Calculated properties

Calculations on the reaction AlMe3 → AlMe2* + Me* (AlMe3 = trimethylaluminium) at a full inhibitor layer of aniline (bound by aniline → C6H6N* + ½ H2; 2.0 per nm²), less one molecule per cell, on bare W(110) (1.48 nm² cell) with r2SCAN+rVV10 (remark: not checked against measurements) yield a saddle-point energy relative to the isolated reactants of -2.05 eV, a transition-state energy relative to the adsorbed state of 0.14 eV and a ΔE_rxn (separated reactants → adsorbed products) of -2.75 eV.
Calculations on the reaction HCl(g) → HCl(surface, split or whole) on β-Si3N4(0001) with 6.0 NH2 and 6.0 NH per nm², after adsorbing 0.7 HCl per nm² (1.50 nm² cell) with RPBE//r2SCAN+rVV10 (remark: not checked against measurements) yield a ΔE_r averaged over coverage from 0 to this value of -0.48 eV.